Simulation summary

Within DD-r²SCAN, a Te self-interstitial (Teᵢ) in cadmium telluride (N↑ − N↓ equivalent to 1 μB at q = +1 and 0 μB at q = 0) (remark: such barriers missed their lab check, and real ones can be far lower) is found to have a nonradiative electron capture barrier in the Marcus approximation, charge state +1 before capture of 1.16 eV and a Marcus activation energy for hole capture by the defect in charge state 0 of 0.02 eV.

The band of the antisymmetric C-H stretch of CH3 bonded to Si (6 modes per cell) at the reacting site before the step O-SiMe3* + [AlMe2(OiPr)]2 → O-Al2Me3(OiPr)2* + SiMe4 (earlier: SiMe3(NMe2) binds at O-H and loses NMe2 as HNMe2) on OH-terminated α-cristobalite SiO₂(101) with 4.9 single Si-OH groups per nm² (1.6 nm² surface cell) was studied in GGA-PBEsol, where its ⟨d⟩ of the stretching bonds equals 1.104 Å.

The recoil ejection of SiF from the surface of (110) face of silicon with F at a coverage of 0.8 nm⁻² substituting for H in an original termination of one H per outermost atom (single trajectory, recoil energy 10.1 eV, whole SiF group kicked along the outward surface normal, 3 Si–Si bonds to the surface, group's Si atom 1.31 Å below the topmost atom, 1.25 nm² cell, 0 K) was studied in r²SCAN molecular dynamics, where its magnetisation integrated within the SiF group's atomic spheres at t = 8.34 fs equals 0.00 μB, its magnetisation integrated within the SiF group's atomic spheres at t = 17.1 fs equals 0.00 μB, its magnetisation integrated within the SiF group's atomic spheres at t = 27.6 fs equals 0.00 μB, its magnetisation integrated within the SiF group's atomic spheres at t = 39.6 fs equals 0.15 μB, its magnetisation integrated within the SiF group's atomic spheres at t = 53.1 fs equals 0.08 μB and its magnetisation integrated within the SiF group's atomic spheres at t = 71.1 fs equals 0.09 μB.

wurtzite GaN co-doped with Ca (16.7% of cation sites) and Hf (16.7% of cation sites) ((0001)-oriented film at +2% epitaxial strain, biaxial, one Ga₃₂Ca₈Hf₈N₄₈ special quasirandom structure, uniform switching through the hexagonal layered (h-BN-type) phase) was studied in LDA (remark: not checked against measurements), where its ferroelectric switching barrier equals 235.5 meV per formula unit, its total energy change on polarization reversal with the dopant configuration frozen equals -2.9 meV per formula unit and its ferroelectric polarization Ps along c, half of the total reversal 2P_s equals 105.4 μC/cm².

Within PBEsol on r²SCAN geometries, interstitial N (0.9 Å outside the electrode's outer plane; nearest its centre are N at 0.0 Å, Pt at 2.0 Å and Pt at 2.0 Å) in a stack of a-HfO₂ between platinum (111) contacts (remark: atoms' shifts narrowly missed their lab check; one small model of the interface; the stack has a lower, rebuilt form) is found to have a defect-induced chemical shift of the platinum 4f binding energy (initial state, one atom, higher-valued of 2 environments at 3.7 Å from the defect centre) of 0.00 eV and a defect-induced initial-state O 1s core-level shift for one atom 3.8 Å from the defect center of 0.00 eV.

Within HSE06 on r²SCAN geometries, an In atom (bonded to 5 O; 3.90 Å from the defect) at interstitial H (charge -1; as H on metal; nearest metals In at 1.9 Å, In at 2.0 Å, In at 2.9 Å, In at 3.3 Å and In at 3.4 Å) in In₂O₃ (amorphous) (remark: such values missed their lab check, which had only other elements; a learned potential made the glass; the structure isn't a minimum in HSE06; usually not the lowest form at this charge; the sign means little, as η is near 1) is found to have a C_Q (e²qQ/h) of ¹¹⁵In of -180 MHz.

Within r²SCAN on r²SCAN+rVV10 geometries, reacted MoF6 (split into F4Mo (on Ga and O) and 2 × F (on Ga)) on bare (010)-oriented β-Ga₂O₃ surface (adsorption density 0.73 nm⁻²) (remark: the surface is metastable, as it has a lower form; other products may be lower) is found to have a ΔE_vac relative to the adsorbate-free surface of 0.49 eV.

AlN(0001) with three F for every four top Al atoms, after adsorption of 2.0 HF per nm² (1.00 nm² supercell) was studied in rev-vdW-DF2//r²SCAN+rVV10 (remark: a rebuilt layer, which a real surface needn't reach; the polar slab has an unscreened field), where its ΔE_vac vs. the unmodified surface (referenced to the potential deep in the slab) equals 0.08 eV.